## Se interstitial impurity inside a free-standing trigonal-prismatic (2H) WSe2 monolayer
rev-vdW-DF2 results
charge state with the lowest formation energy at midgap EF: 0.00 e

## Mg_Ga point defect in suspended monolayer GaS
r²SCAN+rVV10 results
charge state with the lowest formation energy at midgap EF: -1 e

## N interstitial impurity inside a free-standing trigonal-prismatic (2H) MoS2 monolayer
dielectric-dependent range-separated hybrid r²SCAN results
charge state with the lowest formation energy at midgap EF: 0.00 e
highest accessible stable charge state q: 1 e
minimum stable defect charge q_min: -1 e

## N adatom on free-standing phosphorene
dielectric-dependent range-separated hybrid r²SCAN results
charge state with the lowest formation energy at midgap EF: 0.00 e
highest accessible stable charge state q: 1 e
minimum stable defect charge q_min: -1 e

## isolated selenium adatom on an unsupported 2H-MoSe2 monolayer
dielectric-dependent range-separated hybrid r²SCAN results
remark: a charge is only barely stable
charge state with the lowest formation energy at midgap EF: 0.00 e
highest accessible stable charge state q: 0.00 e
minimum stable defect charge q_min: -1 e

## substitutional Nb on the Hf site in freestanding 1T-HfSe2 monolayer
rev-vdW-DF2 results
charge state with the lowest formation energy at midgap EF: 0.00 e

## W substituting for S in an isolated 2H-WS2 monolayer biaxially compressed by 2%
rev-vdW-DF2 results
charge state with the lowest formation energy at midgap EF: 0.00 e

## Pt substituting for Te in free-standing monolayer 2H-MoTe2
rev-vdW-DF2 results
charge state with the lowest formation energy at midgap EF: 0.00 e

## substitutional point defect Re_B in an unsupported h-BN monolayer
dielectric-dependent range-separated hybrid r²SCAN results
charge state with the lowest formation energy at midgap EF: 0.00 e
highest accessible stable charge state q: 1 e
minimum stable defect charge q_min: -1 e

## interstitial Cu inside the layer of free-standing monolayer InSe
dielectric-dependent range-separated hybrid r²SCAN results
charge state with the lowest formation energy at midgap EF: 1 e
highest accessible stable charge state q: 1 e
minimum stable defect charge q_min: -1 e

## Ir on Pt's site beside a vacancy of S in free-standing monolayer 1T-PtS2
HSE06 results
charge state with the lowest formation energy at midgap EF: 0.00 e
highest accessible stable charge state q: 1 e
minimum stable defect charge q_min: -1 e

## Cl adatom on a freestanding GaSe monolayer
dielectric-dependent range-separated hybrid r²SCAN results
charge state with the lowest formation energy at midgap EF: 0.00 e
highest accessible stable charge state q: 1 e
minimum stable defect charge q_min: -1 e